Calculations on ordered Mn₃Sn₀.₅Ge₀.₅ (space group P4/mmm) (+1.5% uniaxial strain along [100]) with DFT-LDA (remark: not the ground state) yield a net magnetic moment μ of 1.41 μB/atom.